monoclinic CaY2ZrP4 (space group P2/m, monoclinic), neutral Zr antisite on the Ca site (Zr_{Ca}), 32-atom cell, from the pure elements
functional: HSE06
remark: doubtful: it includes the strain energy of another functional's geometry
formation energy: -1.21 eV

tetragonal Hf2SiGe (space group P4/mmm, tetragonal)
functional: MS2
remark: doubtful: it includes the strain energy of another functional's geometry
energy of mixing from HfSi and HfGe in the Fm-3m structure: 0.086 meV/atom

trigonal HfSn2Se6 (space group P-3m1, trigonal), neutral Se monovacancy (V_{Se}) (site 1 of 3), 36-atom cell, from the pure elements
functional: LDA
remark: doubtful: it includes the strain energy of another functional's geometry
formation energy: 3.80 eV

Y3Sc2In2N7 (space group Imm2), Pb substituting for In (site 2 of 2), 1 in 4
functional: r2SCAN
lattice constant a: 3.358 Å
lattice constant b: 4.767 Å
lattice constant c: 23.37 Å
mean distance from the doped site to its 6 nearest neighbours: 2.404 Å
change in volume per atom: 1.509 %

monoclinic CsTiTe2 (space group C2/c, monoclinic), neutral Ti monovacancy (V_{Ti}), 32-atom cell, from the pure elements
functional: LDA
remark: doubtful: it includes the strain energy of another functional's geometry
formation energy: 1.70 eV

orthorhombic Mg5Rh6Sn (space group Cmmm, orthorhombic)
functional: MACE-MPA-0 (machine-learned potential)
lowest optical phonon at the zone centre (negative if imaginary): 84.04 cm⁻¹

orthorhombic TaNb2Ru3GeSi2 (space group Amm2, orthorhombic)
functional: AM05
remark: doubtful: it includes the strain energy of another functional's geometry
formation energy: -0.59 eV/atom

trigonal HfTi2Se6 (space group P-31m, trigonal)
functional: r2SCAN+rVV10
volume: 23.1 Å³/atom

orthorhombic Sc3TiN4 (space group Cmmm, orthorhombic)
functional: r2SCAN
lattice constant a: 6.259 Å
lattice constant b: 8.834 Å
lattice constant c: 3.122 Å

monoclinic Fe2CoPt3 (space group P2/m, monoclinic), (001) surface plane, 13.0 Å film
functional: HSE06
magnetic moment: 1.70 μB/atom

tetragonal zinc(II) oxide (ZnO) (space group I4/m, tetragonal), (110) surface plane, 17.4 Å film
functional: SevenNet-0 (machine-learned potential)
surface energy: 0.42 J/m2

AlB2-type tantalum diboride (space group P6/mmm, hexagonal), Au dopant on a Ta site (Au_{Ta}), 1 in 24
functional: SOGGA
density of states within about 0.4 eV of the Fermi level: 0.303 states/eV per atom

tetragonal Cr4NiGaS8 (space group I-4m2, tetragonal), As dopant on a S site (As_{S}) (next to 3 Cr and 1 Ni), 1 in 16
functional: PBEsol+DMFT
largest lasting moment of a d shell in the paramagnet: 3.022 μB
largest instantaneous moment of a d shell: 3.265 μB

CoVS3 (space group P21/m), neutral V-on-Co antisite, 30-atom cell
functional: r2SCAN
remark: doubtful
density of states within about 0.4 eV of the Fermi level: 0.402 states/eV per atom
spin polarisation near the Fermi level: 39.25 %
net spin moment of the cell: 8.006 μB
largest spin moment on one atom: 1.690 μB

CsBr3 (space group Pnma), (010) surface, 16.4 Å film
functional: SevenNet-0 (machine-learned potential)
surface energy: 0.04 J/m2

trigonal WMoCr (space group P3m1, trigonal), (11-20) surface plane, 4.3 Å film
functional: PBEsol
work function: 4.65 eV